First-principles data

We ran r²SCAN on monoclinic NaMg9Al3 (C2/m) and found that its magnetic moment is 0.00 μB per atom.
We ran r²SCAN+rVV10 on cubic LiRuIn2 (Fm-3m) and found that its magnetic moment is 0.00 μB per atom.
We ran GGA-PBEsol on trigonal Ag3O (P-31m) and found that its magnetic moment is 0.00 μB per atom.
When orthorhombic YVO3 is calculated with HSEsol, the magnetic moment is 0.00 μB per atom.
When rhombohedral LiY4Mg3 (R-3m) is calculated with r²SCAN (remark: the magnetic order is undecided), the magnetic moment is 0.13 μB per atom.
We ran r²SCAN on orthorhombic Ta2NbC3 (Immm) and found that its magnetic moment is 0.00 μB per atom.
We ran HSEsol on orthorhombic ordered Mg0.5Cd0.5O (Pna21) and found that its magnetic moment is 0.00 μB per atom.
When rhombohedral TbBiSe3 (R3m) is calculated with r²SCAN (remark: 4f moments left out), the magnetic moment is 0.00 μB per atom.
We ran HSE06+D3 on orthorhombic Cs2SnTe4 (Pnma) and found that its magnetic moment is 0.00 μB per atom.
When Ni2Si (I4/mmm) is calculated with r²SCAN, the magnetic moment is 0.00 μB per atom.
When CuAu-ordered InGaSb2 (P-4m2) is calculated with HSEsol, the magnetic moment is 0.00 μB per atom.
When tetragonal ordered Cd0.2Zn0.8O (I-4m2) is calculated with r²SCAN, the magnetic moment is 0.00 μB per atom.
We ran HSE on monoclinic La2Be2O5 (C2/c) and found that its magnetic moment is 0.00 μB per atom.
When orthorhombic ZnBe2S3 (Fdd2) is calculated with r²SCAN+rVV10, the magnetic moment is 0.00 μB per atom.
We ran r²SCAN+U on rhombohedral Fe3O2(O2)3 (R-3) and found that its magnetic moment is 0.00 μB per atom.
When monoclinic Y3ScS6 (P21/m) is calculated with r²SCAN+rVV10, the magnetic moment is 0.00 μB per atom.
We ran r²SCAN on hexagonal ZrNb2AlC2 (P63/mmc) and found that its magnetic moment is 0.00 μB per atom.
When tetragonal YPd12Bi3 (P4/mmm) is calculated with r²SCAN, the magnetic moment is 0.00 μB per atom.
When tetragonal ordered PdIn0.5Al0.5 (P4/mmm) is calculated with GGA-PBEsol, the magnetic moment is 0.00 μB per atom.
We ran r²SCAN+rVV10 on hexagonal ZrCu2Zn3 (P6/mmm) and found that its magnetic moment is 0.00 μB per atom.
When orthorhombic Sc3AlC4 (Immm) is calculated with r²SCAN, the magnetic moment is 0.00 μB per atom.
We ran r²SCAN on tetragonal Zr3Ru (P4/mmm) and found that its magnetic moment is 0.00 μB per atom.
We ran HSE on orthorhombic La3NS3 (Pnma) and found that its magnetic moment is 0.00 μB per atom.
We ran r²SCAN+rVV10 on orthorhombic NaInSn2 (P212121) and found that its magnetic moment is 0.00 μB per atom.